* Ga2TeSe [R3m], (11-20) facet: DFT (r2SCAN) specific surface energy 0.6 J/m2
* NaBeAlTe3 [C2/c]: r2SCAN+rVV10 net spin moment 0.0 μB per atom